Calculated properties

| Formula | System | Method | Remark | Result |
|---|---|---|---|---|
| 4H-SiC slab with a bare (11-20) face | surface Si atom (bonded to 3 C, and to F of the adsorbate; level with the adsorbate-free surface's top heavy atom) beside reacted HF (split into F (on Si) and H (on C)), coverage = 0.93/nm2 | r²SCAN ΔSCF on r²SCAN+rVV10 geometries | other products may be lower | core-level Si 2p3/2 binding energy (from the vacuum level of the adsorbate-free surface, calibrated to one measured line) 105.97 eV; core-level Si 2p3/2 binding-energy shift (relative to the substrate's own line) 0.44 eV; initial-state part of the Si 2p3/2 shift (relative to the substrate's own line) -0.07 eV; final-state (screening) part of the Si 2p3/2 shift (relative to the substrate's own line) 0.51 eV |
| OH- and H-passivated Si(100)-2×1 (one of each per dimer, OH lining one side of the row and H the other) | surface Si atom (bonded to O and 2 Si, and to Cl of the adsorbate; 1.5 Å below the adsorbate-free surface's top heavy atom) beside reacted GeCl4 (split into Cl3Ge (on Si) and Cl (on Si)), coverage = 0.85/nm2 | HSE06 ΔSCF on r²SCAN+rVV10 geometries | its lab check passed, but had no case like this; the surface is metastable, as it has a lower form; includes a rearrangement of the slab; other products may be lower | core-level Si 2p3/2 binding energy (from the vacuum level of the adsorbate-free surface, calibrated to one measured line) 105.41 eV; core-level Si 2p3/2 binding-energy shift (relative to the substrate's own line) 1.73 eV |
| clean β-Si3N4(10-10) surface | surface Si atom (bonded to 3 N, and to F of the adsorbate; 0.1 Å above the adsorbate-free surface's top heavy atom) beside intact adsorbed HF, coverage = 0.76/nm2 | PBEsol ΔSCF on r²SCAN+rVV10 geometries | its lab check passed, but had no case like this; at best metastable, as a reacted form is lower | core-level Si 2p3/2 binding energy (from the vacuum level of the adsorbate-free surface, calibrated to one measured line) 108.47 eV; core-level Si 2p3/2 binding-energy shift (relative to the substrate's own line) 1.20 eV |
| bare TiN (100) substrate | Si atom (bonded to 2 H, and to N of the surface) of intact adsorbed SiH2, coverage = 0.86/nm2 | r²SCAN ΔSCF on r²SCAN+rVV10 geometries | its lab check passed, but had no case like this | core-level Si 2p3/2 binding energy (from the Fermi level, calibrated to one measured line) 100.52 eV |
| bare Si0.5Ge0.5(100), with buckled dimers (p(2×2)) | Si atom (bonded to 3 Cl and Si) of intact adsorbed Si2Cl6, coverage 0.82 per nm² | PBEsol ΔSCF on r²SCAN+rVV10 geometries | its lab check passed, but had no case like this; one random arrangement of the alloy; at best metastable, as a reacted form is lower | core-level Si 2p3/2 binding energy (from the vacuum level of the adsorbate-free surface, calibrated to one measured line) 106.69 eV; core-level Si 2p3/2 binding-energy shift (relative to the substrate's own line) 2.39 eV |